{"formula": "gaseous Si(CF3)Cl3", "case": "name: trichloro(trifluoromethyl)silane", "xc": "G0W0@ωB97X-D3(BJ)//ωB97X-D3(BJ)", "binding energy of occupied level 1 counted down from the HOMO, degenerate levels counted once [eV]": 12.4, "binding energy of occupied level 2 counted down from the HOMO, degenerate levels counted once [eV]": 12.5, "binding energy of occupied level 3 counted down from the HOMO, degenerate levels counted once [eV]": 12.9, "binding energy of occupied level 4 counted down from the HOMO, degenerate levels counted once [eV]": 13.5, "binding energy of occupied level 5 counted down from the HOMO, degenerate levels counted once [eV]": 14.5, "binding energy of occupied level 6 counted down from the HOMO, degenerate levels counted once [eV]": 15.4}
{"formula": "protonolysis reaction WO(NH₂)₂F₂(g) + NH₃(g) → WO(NH₂)₃F(g) + HF(g)", "xc": "PBE0-D3(BJ)//ωB97X-D3(BJ)", "remark": "the same calculation in ωB97M-V missed its lab check on activation energies; the saddle lies below the separated products", "enthalpy of the singlet transition state relative to the separated reactants at 298 K [kJ/mol]": 27.3}
{"formula": "O-vacancy defect close to the Al₂O₃ (amorphous)/ZnO(112̄0) heterointerface", "case": "5.3 Å into the amorphous Al2O3 from interface 1, total charge 0, reaction: the O vacancy + H2 → 2 H on its cations", "xc": "HISS + transition-state theory with a kT/h prefactor", "remark": "one path at one site in one model; not checked against measurements", "log10 of the ZPE-corrected forward rate constant in s⁻¹ at 125 °C": 3.4, "log10 of the ZPE-corrected forward rate constant in s⁻¹ at 400 °C": 7.5, "common logarithm of the zero-point-corrected back-reaction rate in s⁻¹ at 125 °C": -11.8, "common logarithm of the zero-point-corrected back-reaction rate in s⁻¹ at 400 °C": -1.5}
{"formula": "luzonite-type Ga₃AlAs₄", "case": "point defect Bi_Ga, ordered alloy", "xc": "r²SCAN with HSE06 band edges", "remark": "such peaks were too low in GaN", "photoluminescence peak energy for radiative recombination of a conduction-band electron with the defect in charge state +1 [eV]": 0.76}
{"formula": "vapor-phase ligand metathesis of PtH(CH₃)(CO)₂ with BH₃ giving PtH₂(CO)₂ and BH₂CH₃", "xc": "transition-state theory with Eckart tunneling on ωB97M-V//ωB97X-D3(BJ)", "remark": "not checked against measurements; overstated, as the saddle lies below the reactants", "log10 of the high-pressure-limit rate constant (cm³ molecule⁻¹ s⁻¹) at 100 °C": -14.4, "log10 of the high-pressure-limit rate constant (cm³ molecule⁻¹ s⁻¹) at 200 °C": -14.2, "log10 of the high-pressure-limit rate constant (cm³ molecule⁻¹ s⁻¹) at 300 °C": -14.0, "log10 of the high-pressure-limit rate constant (cm³ molecule⁻¹ s⁻¹) at 400 °C": -13.9}
{"formula": "pristine Si₀.₅Ge₀.₅(100) with buckled dimers in a p(2×2) arrangement", "case": "surface Si atom (bonded to 2 Si and Ge, and to O of the adsorbate; 0.7 Å below the adsorbate-free surface's top heavy atom) beside intact adsorbed H2O2, coverage 0.82 × 10¹⁴ cm⁻²", "xc": "HSE06 ΔSCF on r²SCAN+rVV10 geometries", "remark": "one random arrangement of the alloy; at best metastable, as a reacted form is lower", "Si 2p3/2 BE (vs. E_vac of the adsorbate-free surface, one-point calibration to experiment) [eV]": 105.10, "silicon 2p3/2 core-electron binding energy shift (ΔCEBE) from the same level in the substrate [eV]": 0.87}
{"formula": "Al₃Sc", "sg": "Pm3̄m, No. 221", "case": "randomly placed W atoms on Al sites, c = 2.9/100 per lattice site, or 4% relative to Al sites only", "xc": "PBEsol", "minimum W–W nearest-neighbor distance [Å]": 2.53, "minimum W–Sc nearest-neighbor distance [Å]": 2.86, "minimum W–Al nearest-neighbor distance [Å]": 2.75, "minimum Sc–Sc nearest-neighbor distance [Å]": 4.00, "minimum Sc–Al nearest-neighbor distance [Å]": 2.81, "minimum Al–Al nearest-neighbor distance [Å]": 2.74}
{"formula": "reconstruction of clean monoclinic HfO₂(001) in which 2 F were then put in place of O at 0.9 per nm²", "case": "recoil ejection of HfF from the surface, HfF kicked as a unit along the outward surface normal, shared ligands included, bound by 6 Hf-O and 1 F-Hf bonds, Hf 1.42 Å below the topmost atom, 1.06 nm² supercell, T = 0 K", "xc": "RPBE on r²SCAN geometries", "remark": "not checked against measurements", "unrelaxed removal energy of neutral HfF (all atoms fixed) [eV]": 20.46}
{"formula": "TaB₂", "sg": "P6/mmm, No. 191", "case": "C trapped at a vacancy of Ta", "xc": "RPBE on rescaled r²SCAN geometries", "remark": "not checked against measurements; the real crystal is probably full of vacancies, unlike this ideal one", "log₁₀ cv for 50% C trapping at 100 °C (cv in vacancies per host atom)": -13.8, "log₁₀ cv for 50% C trapping at 400 °C (cv in vacancies per host atom)": -8.2, "log₁₀ cv for 50% C trapping at 800 °C (cv in vacancies per host atom)": -5.5}
{"formula": "the reaction Rh(EtCp)(chd)* + O* → Rh(cyclo[C(CHCH3)CHCHCHCH])(chd)* + OH* on Rh(111) precovered with 7.6 O per nm²", "case": "1.57 nm² cell, chd: 1,3-cyclohexadiene", "xc": "harmonic transition-state theory on r²SCAN+rVV10//rev-vdW-DF2", "remark": "the same calculation in rev-vdW-DF2 missed its lab check on clean surfaces' barriers; the energy of spin polarization is rev-vdW-DF2's; the layer rearranges into a lower form than its reference; includes a transfer of charge that depends on the cell, and is probably overstated; the layer has a lower arrangement that the search missed; the search may have missed a lower arrangement of the layer; the slab's lower magnetic state isn't used; may be too fast, as any rise to the separated fragments isn't counted", "log₁₀(k1/s⁻¹), forward step, per site with θ = 1 for each adsorbed reactant, T = 200 °C": 4.1, "log₁₀(k1/s⁻¹), forward step, per site with θ = 1 for each adsorbed reactant, T = 300 °C": 5.7, "log₁₀(k1/s⁻¹), forward step, per site with θ = 1 for each adsorbed reactant, T = 400 °C": 6.8}
{"formula": "PH3 adsorbed on bare monoclinic ZrO2(001)", "case": "coverage 0.93 per nm², intact", "xc": "r²SCAN+rVV10", "remark": "the surface is metastable, as it has a lower form", "Q_Bader(adsorbate), net [e]": 0.07, "adsorbate-induced shift of the vacuum level [eV]": -0.62}
{"formula": "rutile cell of 16 TiO₂ formula units in which 1 Dy and 1 Ta occupy Ti sites", "case": "clamped single-domain crystal at 0 K, lowest-energy atomic arrangement found, optimized at zero stress, space group Cm, referred to ideal rutile axes a ≤ b", "xc": "r²SCAN+rVV10 with PBEsol's Born charges and ε∞", "remark": "this method missed its lab check; the rutile cell can't hold a distortion that may lower it; a very soft mode makes the permittivity uncertain along one axis; functionals disagree on how polar it is; the cell is polar, so this may be a frozen ferroelectric's response; undoped rutile TiO2 comes out much too soft", "lowest eigenvalue of ε(0)": 220, "second-largest eigenvalue of the total (electronic + ionic) dielectric tensor": 322, "static dielectric constant κ along the highest-permittivity principal axis": 580}
{"formula": "a parallel bilayer of H-WTe2 on ZrS2 midway between AbC AbA and AbC BcB stacking", "case": "sites lettered from the bottom, anions in capitals, strained to a common lattice", "xc": "r²SCAN+rVV10", "remark": "not checked against measurements; rough, as the gap is nearly or fully closed", "energy relative to AbC AbA stacking [meV per unit cell]": 20.72, "van der Waals gap (distance between facing atomic planes) [Å]": 3.376, "Δφ (electrostatic potential in vacuum, above minus below) [mV]": 451.8}
{"formula": "amorphous multicomponent oxide with In, Ga and Zn cations in a mole ratio of 4:1:1", "case": "O atom (bonded to 4 In; 2.84 Å from the defect) at interstitial H (charge +1; as a hydroxyl; nearest metals Zn at 2.4 Å, Ga at 2.5 Å, In at 2.6 Å, In at 2.8 Å and In at 2.9 Å)", "xc": "HSE06 on r²SCAN geometries", "remark": "such values missed their lab check; a learned potential made the glass", "C_Q(¹⁷O) [MHz]": -1.22}
{"formula": "bixbyite In₂O₃", "case": "N_O-W_In complex, charge +2, C1 symmetry, atom: the defect's N, with 1 W, 3 In and 4 O as neighbours", "xc": "r2SCAN", "largest principal self-force constant with all other atoms frozen [eV/Å²]": 38.9, "intermediate principal value of the onsite force-constant tensor Φii (all other atoms clamped) [eV/Å²]": 8.70, "on-site IFC (softest axis, other atoms fixed) [eV/Å²]": 6.74}
{"formula": "AlN", "case": "Sc_Al-Zr_Al complex, charge 0, spin 1/2, about C1 symmetry, nucleus: Sc with 4 N at 2.05 to 2.10 Å, part of the defect, 3.02 Å from the atom with the most spin", "xc": "HSE06", "remark": "transition-metal guests' couplings missed their lab check; the orbital term is left out, and may be large", "weakest principal component of the scandium-45 hyperfine interaction [MHz]": -6.49, "middle-magnitude principal ⁴⁵Sc HFCC [MHz]": -22.4, "largest-magnitude principal value of the ⁴⁵Sc hyperfine tensor [MHz]": 72.5, "core-polarization contribution to the ⁴⁵Sc isotropic hyperfine coupling constant [MHz]": -34.4}